DFT results

RPBE//rev-vdW-DF2 run on elementary step cyclo[CH(CH3)CH2CH2CH2CH2]* → cyclo[C(CH3)CH2CH2CH2CH2]* + H* on the Ir(211) surface (remark: not checked against measurements) finished: reaction energy (each species adsorbed separately) = -0.30 eV